Calculated properties

[DFT-HSE06] HfTe (11-20) (P-6m2), thickness t = 7.4 Å: conduction band minimum below the vacuum level = 3.53 eV